The initial uptake of MoCl5 with no inhibitor on amorphous MoO3 slab model of molybdenum native oxide with 4.1 OH/nm² compared to an amorphous SiO2 slab with 4.1 OH/nm² (10 Pa precursor partial pressure) was studied in transition-state theory on r2SCAN+rVV10 (no better than guessing on published processes) (remark: this method missed its lab check on sticking probabilities; first steps on ideal surfaces, not a film's selectivity; one patch of a glass that a learned potential made; the limits are for a further step that takes 1 s or no time; the slab has a lower form; this approach missed its lab check on selectivity; uptake on SiO2 may be too low; uptake on oxidised Mo is rough), where its lower limit of the base-10 logarithm of the rate of uptake on oxidised Mo relative to that on SiO2 at 250 °C equals -1.7, its lower limit of the base-10 logarithm of the rate of uptake on oxidised Mo relative to that on SiO2 at 400 °C equals -1.3, its lower limit of the base-10 logarithm of the rate of uptake on oxidised Mo relative to that on SiO2 at 550 °C equals -1.0, its upper end of the estimated range of log10 of the oxidized Mo to SiO2 uptake rate ratio at 250 °C equals 1.0, its upper end of the estimated range of log10 of the oxidized Mo to SiO2 uptake rate ratio at 400 °C equals 1.5 and its upper end of the estimated range of log10 of the oxidized Mo to SiO2 uptake rate ratio at 550 °C equals 1.5.